First-principles data

r²SCAN+rVV10 predicts that the Wulff shape of non-polar orthorhombic (Pbcn) ZrO2 (bare, built from the faces (001), (010), (011), (100), (101), (110), (111)) (remark: not checked against measurements; the Pbcn crystal isn't quite a minimum; rests on films that keep their phase only while their symmetry is held) has a (110) surface area fraction of 13 %, a (111) surface area fraction of 74 %, a (010) surface area fraction of 0.0 %, a (100) surface area fraction of 1 %, a (001) surface area fraction of 5 % and a (011) surface area fraction of 0.0 %.